Simulation summary

In6GaAs6Sb [Cm]; r2SCAN; cell length a 18.90 angstrom; lattice parameter b 4.312 angstrom; c-axis length 10.59 angstrom
Au3In3Sb [R-3], Cd substituting for In, 1 in 12; PBEsol; cell length a 8.303 angstrom; c-axis length 16.73 angstrom; average distance from the impurity site to the 5 nearest atoms 2.879 angstrom; change in cell volume per atom -0.591 %